Calculated properties

formula; space group; system; method; remark; result
a free-standing (110) film of 6 cation layers cut from tetragonal (P42/nmc) HfO2; -; indexed on a 3.6 × 3.6 × 5.2 Å cell, with 1 × (O added as a peroxide) on each face per 26 Å² cell; r2SCAN+rVV10; "not checked against measurements; it may have no barrier to the lower form; only metastable"; "mean cation–O bond length for 2-coordinate O at the surface 2.02 Å; average Bader charge on surface O atoms bonded to 2 cations -1.24 e; mean cation–O bond length for 4-coordinate O at the surface 2.23 Å; average Bader charge on surface O atoms bonded to 4 cations -1.33 e; mean bond length of peroxide O bound to 2 cations (at the surface) 2.21 Å; mean Bader charge of peroxide O bound to 2 cations (at the surface) -0.69 e"
amorphous InGaZnO4; -; "Ga atom (neighbours O at 1.82, 1.84 and 1.87 Å; H at 1.59 Å; nearest metal In at 2.87 Å; 1.59 Å from the defect) at an O vacancy holding one H (charge -1; as H on metal; the missing O was bonded to 1 In, 2 Ga and 1 Zn; nearest metals Ga at 1.8 Å, Ga at 2.1 Å, In at 2.3 Å, Zn at 2.4 Å and In at 3.7 Å)"; r2SCAN; "such values missed their lab check; a learned potential made the glass; metals trap two of the electrons, and in HSE06 such forms are almost never as stable as charge +1"; "⁷¹Ga quadrupole coupling constant (C_Q) 16.5 MHz; η (EFG) 0.58"
Mo(110) with half a monolayer of O adsorbed at three-fold hollows in a (2×1) pattern; -; "C atom (in C6H13S; bonded to 2 H and 2 C; C-C 1.52 to 1.53 Å) of reacted HexSH (split into C6H13S (on Mo) and H (on Mo)), adsorption density 0.89 nm⁻²"; RPBE ΔSCF on r2SCAN+rVV10 geometries; "its lab check passed, but had no case like this; other products may be lower"; C 1s XPS peak position on a Fermi-referenced binding-energy scale calibrated with one measured line 285.02 eV
gaseous FeBr2(CO)4; -; name: dibromotetracarbonyliron; r2SCAN-D4//ωB97X-D3(BJ); -; ΔE_el (quintet − singlet) 1.82 eV
β-Si3N4(0001) slab terminated by 6.0 NH2 and 6.0 NH per square nanometer of surface; -; "Cl atom (in ClH4HfN2; bonded to Hf; accepting an H bond from N) of the adsorbed product of the step N-HfCl2(NH2)* + NH3 → N-HfCl(NH2)2* + HCl (earlier: HfCl4 binds at N-H and loses Cl as HCl, then NH3 replaces the grafted group's Cl with NH2, releasing HCl), adsorption density 0.67 nm⁻²"; r2SCAN ΔSCF on r2SCAN+rVV10 geometries; "not checked against measurements; the product may have lower forms"; "Cl 2p3/2 binding energy shift relative to Cl bonded to Hf in gas-phase HfCl4 -4.47 eV; Cl 2p3/2 initial-state shift vs. Hf-bound Cl in HfCl4(g) -3.50 eV; Cl 2p3/2 final-state shift (screening part only) vs. Hf-bonded Cl in HfCl4(g) -0.97 eV"
a-In–Ga–Zn–O with cation ratio In:Ga:Zn = 2:3:1; -; "O atom (bonded to 3 Ga; 3.65 Å from the defect) at interstitial H (charge +1; as a hydroxyl; nearest metals Ga at 2.6 Å, Zn at 2.6 Å, Ga at 2.6 Å, Ga at 2.9 Å and Ga at 3.3 Å)"; r2SCAN; "not checked against measurements; a learned potential made the glass; without the cell's charged background, about 0.2 eV higher per unit of positive charge; with the core hole its sign may differ"; "O 1s binding energy shift in the initial-state approximation, relative to the O mean in the pristine film 0.41 eV; initial-state chemical shift of the O 1s XPS binding energy from the same atom's defect-free value 0.10 eV"
Rh; Fm-3m; free-standing 1.76 nm thick (111) film, 8 atomic layers, with 8 N atoms/nm² adsorbed in an ordered layer on the top face, 300 K, current along [1-21]; PBEsol on rescaled r2SCAN geometries; "not checked against measurements; functionals differ widely on its moments"; "ballistic conductance per unit width at E − E_F = -0.2 eV 37.0 G₀/nm; ballistic conductance per unit width at E − E_F = -0.1 eV 37.4 G₀/nm; ballistic conductance per unit width at E − E_F = +0.1 eV 35.0 G₀/nm; ballistic conductance per unit width at E − E_F = +0.2 eV 34.1 G₀/nm"
bare Ru(0001); -; inhibitor layer of 1,3-dimethylimidazol-2-ylidene (bound by IMe → C5H7N2* + ½ H2), 1.57 nm² cell; r2SCAN+rVV10; this method missed its lab check on layers' densities and losses; full-layer coverage, until sites run out or further molecules gain over 2.0 eV less than the first 3.8 molecules per nm²
rearranged OH-terminated amorphous Al2O3 with 0.9 OH/nm² replaced by Br; -; reaction OH(surface) + 1/2 Br2(g) → Br(surface) + 1/2 O2(g) + 1/2 H2(g), surface area of 1.11 nm² per cell; r2SCAN+rVV10; "not checked against measurements; one patch of a glass that a learned potential made"; integral reaction energy at this coverage, averaged from zero coverage 1.58 eV
Ir(111) with adsorbed HCN; -; -; detailed balance with unit sticking on optB88-vdW//rev-vdW-DF2; the same calculation in rev-vdW-DF2 missed its lab check on binding energies; "common logarithm of the desorption rate coefficient k_des in s⁻¹ at 200 °C 3.9; common logarithm of the desorption rate coefficient k_des in s⁻¹ at 300 °C 6.2; common logarithm of the desorption rate coefficient k_des in s⁻¹ at 400 °C 7.8"
aqueous cleavage of the Si-O bond of SiF2-O in the ring SiF2O(SiH2O)4 (a cluster model of SiO2) by HF with H3O⁺; -; associative mechanism, 3 additional explicit waters, preformed etchant complex at 1 mol/L; ωB97M-V/SMD//B3LYP-D4; "this method missed its lab check; in ωB97M-V/SMD it lies below a neighboring minimum, so is no barrier from that side"; "free energy of the hydrogen-transfer transition state TS2 with respect to the isolated reactants at 25 °C 39.1 kJ mol⁻¹; free energy at 25 °C of the third activated complex (cleavage of the Si-O bond) with the separated reactants taken as zero 44.7 kJ mol⁻¹"
the (110) twin boundary in β-Ga2O3; -; -; r2SCAN; a lower structure may exist; r_void,max (void center to nearest nucleus) 2.17 Å
180° ferroelectric domain wall on (100) in tetragonal PbTiO3; -; both lattice directions normal to the polar axis strained by -2%; r2SCAN; not checked against measurements; "domain wall formation energy per unit area 364 mJ/m²; domain-wall migration barrier per unit area 704.9 mJ/m²; ΔP between the adjacent domains 254.0 μC cm⁻²"
M-phase (P21/c) ZrO2 (100) film with 6 layers of metal ions and vacuum on both sides; -; surface loading of 1 HF for every 28 Å² of each face; r2SCAN on r2SCAN+rVV10 geometries; "not checked against measurements; sensitive to the arrangement of H"; unsigned vacuum potential jump ΔV_vac between opposite faces 0.00 eV
the reaction chain-C6* → CCCCC* + C* on Si-terminated NiSi2(111); -; chain-C6: a chain of bare carbon atoms; r2SCAN+rVV10//rev-vdW-DF2; "not checked against measurements; the surface itself rearranges"; energy change of the surface reaction, each species adsorbed on its own 1.90 eV
3C-SiC; F-43m; Hf on Si's site; HSE06; -; "nearest-neighbor Hf-C distance (charge state 0) 2.09 Å; off-centre displacement of the Hf atom at charge 0 0.01 Å"